r2SCAN+U run on Mg2Mn3O8 (C2/m) finished: hole mass (along b) = 4.2 m_e, hole mass (at 9° from the normal to the bc plane) = 5.6 m_e, hole mass (at 9° from c) = 12 m_e